{"formula": "La2Pd2Au3(001) slab", "sg": "C2/m, #12", "case": "13.4 Å thick", "xc": "r2SCAN meta-GGA", "average nearest-neighbor distance ⟨d_NN⟩ [Å]": 2.860, "distance between the top and bottom atomic planes of the slab [Å]": 12.51, "minimum nearest-neighbour distance [Å]": 2.763}
{"formula": "ZrFeRhGa", "sg": "F-43m", "case": "(110) surface, 8.6 Å film", "xc": "r2SCAN meta-GGA", "average nearest-neighbor distance ⟨d_NN⟩ [Å]": 2.609, "distance between the top and bottom atomic planes of the slab [Å]": 6.728, "minimum nearest-neighbour distance [Å]": 2.582}
{"formula": "YScPt2", "sg": "Fm-3m", "case": "(110) surface, 9.5 Å film", "xc": "r2SCAN meta-GGA", "average nearest-neighbor distance ⟨d_NN⟩ [Å]": 2.757, "distance between the top and bottom atomic planes of the slab [Å]": 7.712, "minimum nearest-neighbour distance [Å]": 2.694}
{"formula": "FrNbF6", "sg": "R-3", "case": "(11-20) surface, 12.2 Å film", "xc": "DFT (PBEsol)", "average nearest-neighbor distance ⟨d_NN⟩ [Å]": 2.058, "distance between the top and bottom atomic planes of the slab [Å]": 10.95, "minimum nearest-neighbour distance [Å]": 1.890}
{"formula": "NiIn2(010) slab", "sg": "Fddd, #70", "case": "11.7 Å thick", "xc": "r2SCAN meta-GGA", "average nearest-neighbor distance ⟨d_NN⟩ [Å]": 2.604, "distance between the top and bottom atomic planes of the slab [Å]": 10.86, "minimum nearest-neighbour distance [Å]": 2.531}
{"formula": "Mg5Pt3(100) slab", "sg": "I4/mcm, #140", "case": "10.2 Å thick", "xc": "r2SCAN meta-GGA", "average nearest-neighbor distance ⟨d_NN⟩ [Å]": 2.638, "distance between the top and bottom atomic planes of the slab [Å]": 9.345, "minimum nearest-neighbour distance [Å]": 2.574}
{"formula": "YbMgGe", "sg": "Pnma", "case": "(100) surface, 7.2 Å film", "xc": "r2SCAN meta-GGA", "average nearest-neighbor distance ⟨d_NN⟩ [Å]": 2.835, "distance between the top and bottom atomic planes of the slab [Å]": 6.544, "minimum nearest-neighbour distance [Å]": 2.708}
{"formula": "V6Mo", "sg": "R-3", "case": "(11-20) surface, 16.7 Å film", "xc": "r2SCAN meta-GGA", "average nearest-neighbor distance ⟨d_NN⟩ [Å]": 2.503, "distance between the top and bottom atomic planes of the slab [Å]": 15.58, "minimum nearest-neighbour distance [Å]": 2.425}
{"formula": "Pt7Ni4", "sg": "P-1", "case": "(100) surface, 4.5 Å film", "xc": "DFT (PBEsol)", "average nearest-neighbor distance ⟨d_NN⟩ [Å]": 2.411, "distance between the top and bottom atomic planes of the slab [Å]": 3.153, "minimum nearest-neighbour distance [Å]": 2.331}
{"formula": "Hf5Co4Pd", "sg": "P4/mmm", "case": "(101) surface, 9.2 Å film", "xc": "r2SCAN meta-GGA", "average nearest-neighbor distance ⟨d_NN⟩ [Å]": 2.645, "distance between the top and bottom atomic planes of the slab [Å]": 8.503, "minimum nearest-neighbour distance [Å]": 2.537}
{"formula": "Ca5Au4Ge(101) slab", "sg": "P4/mmm, #123", "case": "10.4 Å thick", "xc": "r2SCAN meta-GGA", "average nearest-neighbor distance ⟨d_NN⟩ [Å]": 3.003, "distance between the top and bottom atomic planes of the slab [Å]": 9.835, "minimum nearest-neighbour distance [Å]": 2.904}
{"formula": "Pd2Ni3(10-11) slab", "sg": "R-3m, #166", "case": "6.8 Å thick", "xc": "r2SCAN meta-GGA", "average nearest-neighbor distance ⟨d_NN⟩ [Å]": 2.447, "distance between the top and bottom atomic planes of the slab [Å]": 5.600, "minimum nearest-neighbour distance [Å]": 2.383}
{"formula": "Ga2SnI6", "sg": "R3, #146", "case": "isolated sheet, 2 ML", "xc": "HSE06+D3", "average nearest-neighbor distance ⟨d_NN⟩ [Å]": 2.635, "vertical height h between the lowest and highest atoms [Å]": 12.27, "mean interlayer d-spacing [Å]": 8.016}
{"formula": "La2NBi", "case": "(100) film, about 7 Å thick, with Y for the outermost La", "xc": "DFT (PBEsol)", "average nearest-neighbor distance ⟨d_NN⟩ [Å]": 2.525, "vertical height h between the lowest and highest atoms [Å]": 4.685, "nearest-neighbour distance from a substitution site to the rest of the slab [Å]": 2.299}
{"formula": "HfTaSi", "case": "(001) slab, thickness t ≈ 7 Å (ordered-cell indices), Zr substitution at the outermost Hf sites", "xc": "DFT (PBEsol)", "average nearest-neighbor distance ⟨d_NN⟩ [Å]": 2.712, "vertical height h between the lowest and highest atoms [Å]": 4.823, "nearest-neighbour distance from a substitution site to the rest of the slab [Å]": 2.725}
{"formula": "Mg2CdZnO4(11-20) slab", "sg": "P3m1, #156", "case": "6.7 Å thick", "xc": "HSE06 hybrid DFT", "average nearest-neighbor distance ⟨d_NN⟩ [Å]": 1.936, "distance between the top and bottom atomic planes of the slab [Å]": 5.494, "minimum nearest-neighbour distance [Å]": 1.863}
{"formula": "Cs3IrF6(010) slab", "sg": "C2/m, #12", "case": "12.8 Å thick", "xc": "HSE06 hybrid DFT", "average nearest-neighbor distance ⟨d_NN⟩ [Å]": 2.286, "distance between the top and bottom atomic planes of the slab [Å]": 12.04, "minimum nearest-neighbour distance [Å]": 1.989}
{"formula": "Au2In6Sn(10-10) slab", "sg": "P-3m1, #164", "case": "12.1 Å thick", "xc": "r2SCAN meta-GGA", "average nearest-neighbor distance ⟨d_NN⟩ [Å]": 2.833, "distance between the top and bottom atomic planes of the slab [Å]": 10.80, "minimum nearest-neighbour distance [Å]": 2.705}
{"formula": "InAlAs2", "sg": "P3m1", "case": "(11-20) surface, 4.1 Å film", "xc": "HSE06 hybrid DFT", "average nearest-neighbor distance ⟨d_NN⟩ [Å]": 2.449, "distance between the top and bottom atomic planes of the slab [Å]": 2.753, "minimum nearest-neighbour distance [Å]": 2.401}
{"formula": "Ag4Cu", "sg": "Cmcm", "case": "(001) surface, 6.0 Å film", "xc": "r2SCAN meta-GGA", "average nearest-neighbor distance ⟨d_NN⟩ [Å]": 2.727, "distance between the top and bottom atomic planes of the slab [Å]": 4.090, "minimum nearest-neighbour distance [Å]": 2.547}
{"formula": "TiRh2", "sg": "Pnma", "case": "(100) surface, 10.5 Å film", "xc": "r2SCAN meta-GGA", "average nearest-neighbor distance ⟨d_NN⟩ [Å]": 2.519, "distance between the top and bottom atomic planes of the slab [Å]": 9.800, "minimum nearest-neighbour distance [Å]": 2.437}
{"formula": "NbMo2Se4Te2", "sg": "Cm", "case": "sheet, 1 layer", "xc": "r²SCAN+D3(BJ)", "average nearest-neighbor distance ⟨d_NN⟩ [Å]": 2.591, "vertical height h between the lowest and highest atoms [Å]": 3.860, "lattice parameter a [Å]": 3.341, "unit-cell edge length b [Å]": 17.86}
{"formula": "Sc3As2(010) slab", "sg": "Pnma, #62", "case": "7.7 Å thick", "xc": "r2SCAN meta-GGA", "average nearest-neighbor distance ⟨d_NN⟩ [Å]": 2.689, "distance between the top and bottom atomic planes of the slab [Å]": 6.104, "minimum nearest-neighbour distance [Å]": 2.652}
{"formula": "Sc3HfCu2(110) slab", "sg": "P4mm, #99", "case": "6.7 Å thick", "xc": "DFT (PBEsol)", "average nearest-neighbor distance ⟨d_NN⟩ [Å]": 2.678, "distance between the top and bottom atomic planes of the slab [Å]": 4.514, "minimum nearest-neighbour distance [Å]": 2.626}